[r2SCAN+rVV10//rev-vdW-DF2] CH3OH adsorbed on the Si-terminated (10-11) surface of hexagonal MoSi2 (remark: the same calculation in rev-vdW-DF2 missed its lab check): adsorption energy (negative if bound) = -0.73 eV, formation energy (against CH4(g), H2O(g) and H2(g)) = 0.55 eV
[vdW-DF2] O3/β-Mo2N(001) adsorption system, bare surface, molecular adsorption, coverage 0.69 nm⁻² (remark: the same calculation in r2SCAN+rVV10 missed its lab check; the surface is metastable, as it has a lower form; at best metastable, as a reacted form is lower in r2SCAN+rVV10): adsorption energy (negative if bound) = -4.91 eV